First-principles data

When gaseous AlCl3(OH2)⁺ (doublet, cation of: aquatrichloroaluminium) is calculated with ωB97X-D3(BJ), the highest chlorine atomic spin population (Hirshfeld) is 0.50 and the Hirshfeld spin population on the aqua ligand is 0.0.

When gaseous MoCl3(OiPr)⁺ (doublet, cation of: trichloro(isopropoxo)molybdenum) is calculated with ωB97X-D3(BJ), the highest chlorine atomic spin population (Hirshfeld) is 0.10 and the Hirshfeld spin population on the isopropoxide ligand is 0.03.